Calculated properties

* wurtzite Al₀.₈₃Sc₀.₁₇N containing 8.33 at.% yttrium relative to total cations, cell and ions relaxed to zero stress, single Al₃₆Sc₈Y₄N₄₈ SQS cell: HSE06 hybrid DFT (remark: this method missed its lab check) calculated band gap (counting any defect levels) 4.7 eV
* La-doped monoclinic Hf₀.₅Zr₀.₅O₂ (P21/c) with La on 6.25% of cation sites and charge-compensating vacancies on 1.56% of O sites, epitaxial constraint: polar phase (111), biaxial strain +1%, orientation of lowest energy for this phase, 1 SQS, Hf₁₅Zr₁₅La₂O₆₃: HSE06 on r2SCAN+rVV10 geometries (remark: not checked against measurements) calculated band gap (counting any defect levels) 5.0 eV